Calculated properties

Formula, Symmetry, Case, Functional, Remark, "Binding energy to the dislocation (positive if they attract, charge +1) [eV]"
CdTe, F-43m, "interstitial Na at the Cd core of the Frank partial of interstitial type, Burgers vector 1/3⟨111⟩, line along ⟨110⟩, fault plane (111), lowest core structure found, one defect per 18.5 Å of line", HSE06 on r2SCAN geometries, "the same calculation in r2SCAN missed its lab check in Si; the core shifts or is rebuilt, so it depends on the defects' spacing; includes the potential of a charged line, which depends on the cell", 0.50